DFT results

Crystal	Method	Remark	Result
the reaction CH3CNC* → CH2CNC* + H* on Ru(0001)	optB88-vdW//rev-vdW-DF2	the same calculation in rev-vdW-DF2 missed its lab check	activation barrier from the adsorbed reactant 0.45 eV
surface reaction CH$_{2}$CHCHCH$_{2}$_ads → CH$_{2}$CHCHCH_ads + H_ads on single-crystal Mo(110)	r²SCAN+rVV10//rev-vdW-DF2	the same calculation in rev-vdW-DF2 missed its lab check	activation barrier from the adsorbed reactant 0.67 eV; energy of the transition state relative to the gas-phase reactant -2.60 eV